Simulation summary

- LaCuF6 (space group R-3m, #166): TASK (remark: doubtful) directional harmonic mean hole mass ⟨1/mh*⟩⁻¹ 1.602 mₑ
- Cd4Zn2S3Te3 (space group Cm, #8): DFT-PBEsol average volume per atom 26.8 Å3/atom
- IrBiSe (space group P2_13, #198), +0.8% uniaxial strain parallel to [111]: GLLB-SC directional harmonic mean hole mass ⟨1/mh*⟩⁻¹ 0.303 mₑ
- Nb3Ru (space group Pm-3n): DFT-PBEsol density of states within about 0.2 eV of the Fermi energy 0.724 states/eV per atom
- FePt2Ga (space group I4/mmm, #139): DFT-r2SCAN total magnetic moment per atom 0.86 μ_B/atom
- B11 TiAu (space group P4/nmm, #129), -0.8% uniaxial strain parallel to [001]: DFT (LDA) density of states within about 0.2 eV of the Fermi energy 0.504 states/eV per atom, mean carrier speed at the Fermi energy 4.048 10⁵ m/s, energy difference ΔE with respect to the unstrained lattice 0.519 meV/atom, uniaxial stress σ (positive in tension) -1.081 GPa
- ZrHf2Al4 (space group I4/mmm, #139): DFT-HSE06 (remark: doubtful: it includes the strain energy of another functional's geometry) E_form -0.43 eV per atom
- rock-salt ZrN (space group Fm-3m), +1.5% shear strain between [001] and [110]: DFT-PBEsol density of states within about 0.2 eV of the Fermi energy 0.324 states/eV per atom, mean carrier speed at the Fermi energy 10.32 10⁵ m/s, energy difference ΔE with respect to the unstrained lattice 0.833 meV/atom, tangential stress 1.627 GPa